[r2SCAN] Mo₅NbTa₂ (I4/mmm, tetragonal), substitutional Sc on the Nb site (ScNb), 1 out of 4: N(E) within ~0.4 eV of EF = 0.646 states/eV per atom
[PET-MAD-S 1.6 (machine-learned potential)] CuGa2AsTe2 (I-4m2): volume = 26 Å^3/atom
[HSE06] CuAl2-type CuIn₂: volume = 20 Å^3/atom
[PBEsol] FeIn₂Se₄ (I4̄2m, tetragonal), substitutional Li on the Fe site (LiFe), 1 out of 5: substitution energy E_sub = -2.1 eV
[HSE06] BaPb₃ (0001) surface (R3̄m, rhombohedral), 14.3 Å thick (remark: doubtful): N(E) within ~0.2 eV of EF = 0.418 states/eV per atom
[SG4] AgAl₅Co₄ (1 1 0) surface (P4/mmm, tetragonal), 8.0 Å thick: N(E) within ~0.2 eV of EF = 0.624 states/eV per atom
[r²SCAN+rVV10] CuPd₂Pt (0 1 0) surface (Cmcm, orthorhombic), 7.7 Å thick (remark: doubtful: it includes the strain energy of another functional's geometry): surface energy per unit area = 2.1 J m-2
[r²SCAN+rVV10] CoPtNi3Al3 (P4mm), (110) surface, 4.0 Å film (remark: doubtful: it includes the strain energy of another functional's geometry): surface energy per unit area = 2.2 J m-2
[PBEsol] K₂O₄RbRe (I4̄, tetragonal): total (electronic + ionic) dielectric constant = 8
[HSE06] chalcopyrite AlCuS₂ (I4̄2d, tetragonal), substitutional Mo on the Al site (MoAl), 1 out of 8 (remark: doubtful: it includes the strain energy of another functional's geometry): substitution energy E_sub = 3.4 eV
[SevenNet-l3i5 (machine-learned potential)] AgGe₄La₂Pt₃ (C222, orthorhombic), substitutional Ga on the Ge site (GaGe) (site 3 of 3), 1 out of 12: substitution energy E_sub = 0.0 eV
[BLYP] BaIrO₆Pt (P312, trigonal), neutral interstitial Ba (Baᵢ), supercell of 27 atoms (remark: doubtful: the moment doesn't fit the electron count, so bands are partly filled on this k-mesh): total spin magnetic moment of the cell = 5.57 μB, maximum local spin moment = 0.845 μB
[HSE06] Al₂Pt₃ (0001) surface (P6₃/mmc, hexagonal), 13.0 Å thick: work function Φ = 4.9 eV
[HSE06] CrS₃Sb (0 0 1) surface (Pnma, orthorhombic), 18.8 Å thick: ionisation energy = 5.8 eV
[PBEsol] Pd₄W (I4/m, tetragonal): volume = 15 Å^3/atom
[PBEsol] Mg₅Si₃ (I4/mcm, tetragonal), substitutional Ag on the Mg site (AgMg) (5-fold site), 1 out of 40: substitution energy E_sub = 0.6 eV
[HSE06] Sc3Pd2 (R-3), neutral Sc vacancy (5-fold site), 30-atom cell: N(E) within ~0.4 eV of EF = 0.745 states/eV per atom
[LDA] Bi₂In₃Sr₂ (C2/m, monoclinic): formation energy per atom = -0.5 eV/atom
[r²SCAN+D3(BJ)] Bi₂CaS₄ (R3̄m, rhombohedral): average electron effective mass = 0.31 mₑ
[HSE06] IrLa₂Ni₃Sn₄ (P4̄m2, tetragonal), neutral La-site vacancy (VLa), supercell of 30 atoms: N(E) within ~0.4 eV of EF = 0.491 states/eV per atom
[r²SCAN+D3(BJ)-ATM+SOC] C₃Ti₂W₂ (R3m, rhombohedral): N(E) within ~0.4 eV of EF = 0.411 states/eV per atom
[r²SCAN+D3(BJ)] Pt₂S₃Se₃Zr (P3m1, trigonal), substitutional Te on the Se site (TeSe) (site 2 of 3), 1 out of 12: calculated widest gap in the density of states around EF = 0.557 eV, calculated HOMO-LUMO gap = 0.557 eV
[HISS] CaPt₂Y, (110)-oriented slab, about 10 Å thick, orientation given in the ordered crystal's axes, with cadmium in place of the outermost calcium: work function Φ = 3.6 eV
[PBEsol] CaMgBi (I4/mmm), (100) surface, 9.0 Å film: surface energy per unit area = 0.8 J m-2
[PBEsol] Ca₂Mg₅Y (I4/mmm, tetragonal): volume = 27 Å^3/atom
[PBEsol] Hf₄PdRh (Cmmm, orthorhombic): calculated bandgap energy = 0.0 eV
[r²SCAN+D3(BJ)] O₆Se₂Ti (R3, rhombohedral), substitutional Sc on the Ti site (ScTi), 1 out of 4: lattice parameter a = 4.953 Å, average distance from the dopant site to its 6 nearest neighbors = 2.098 Å, per-atom volume change ΔV/V0 = 0.629 %
[r2SCAN] Mo₂N₃Ti₂ (1 0 0) surface (I4/mmm, tetragonal), 4.2 Å thick: work function Φ = 3.0 eV
[HSE06] Al₅Co₂ (P6₃/mmc, hexagonal), substitutional Fe on the Al site (FeAl) (next to 6 Al and 6 Co), 1 out of 20: N(E) within ~0.4 eV of EF = 0.203 states/eV per atom, spin polarization ratio near the Fermi energy = -5.27 %, total spin magnetic moment of the cell = 5.702 μB, maximum local spin moment = 3.207 μB
[r2SCAN] Al₂S₆Y₃ (C2/m, monoclinic): calculated bandgap energy = 0.0 eV
[vdW-DF3-opt2] CHf₂In₂Ti₄ (I4/mmm, tetragonal): N(E) within ~0.2 eV of EF = 1.096 states/eV per atom
[N12-SX] Cs₂F₄Hg (0 0 1) surface (I4/mmm, tetragonal), 21.4 Å thick: ionisation energy = 5.8 eV